Simulation summary

PBE0-D3(BJ)/SMD//B3LYP-D4 predicts that the aqueous cleavage of the Si-N bond of SiF3-NHBH2 (a cluster model of SiBN) by HF with H3O⁺ (3 further explicit waters, etchant at 1 mol/L, its parts already together, associative path) (remark: this method missed its lab check; in ωB97M-V/SMD it lies below a neighboring minimum, so is no barrier from that side) has a TS3 free energy vs. free reactants (Si-N bond rupture, 25 °C) of 19.7 kJ mol⁻¹.

r2SCAN-D4/SMD//B3LYP-D4 gives the reaction of the OH⁻ anion with SiF₃–OSiH₃ (model compound for SiO₂) that cleaves the Si–O linkage in water (6 additional explicit H₂O, etchant at 1 mol L⁻¹, associative reaction path) (remark: this method missed its lab check; in ωB97M-V/SMD it lies below a neighboring minimum, so is no barrier from that side) a ΔG(separated reactants → TS3) at 25 °C with 2 H transfers in TS3 of -37.6 kJ mol⁻¹ and a free energy of the H-transfer transition state TS4 relative to the isolated reactants at 25 °C of -37.3 kJ mol⁻¹.

ωB97M-V/SMD//B3LYP-D4 predicts that the cleavage of the Si–Si bond in the Si cluster model SiF₃-SiH(SiH₃)₂ by aqueous OH⁻ (3 additional explicit H₂O, etchant at 1 mol L⁻¹, associative reaction path) (remark: this method missed its lab check; in ωB97M-V/SMD it lies below a neighboring minimum, so is no barrier from that side) has a relative Gibbs energy of the third transition state (hydrogen transfer, 25 °C, separated reactants = 0) of -35.4 kJ mol⁻¹ and a free energy of the H-transfer transition state TS4 relative to the isolated reactants at 25 °C of -24.2 kJ mol⁻¹.

PBE0-D3(BJ)/SMD//B3LYP-D4 predicts that the Si-H bond cleavage of cluster SiH₂(GeH₃)-H (SiGe model) by OH⁻(aq) with N(CH₃)₄⁺(aq) (3 additional explicit water molecules, 1 M preassociated etchant, associative pathway) (remark: this method missed its lab check; in ωB97M-V/SMD it lies below a neighboring minimum, so is no barrier from that side) has a relative Gibbs energy of the third transition state (hydrogen transfer, 25 °C, separated reactants = 0) of 40.9 kJ mol⁻¹.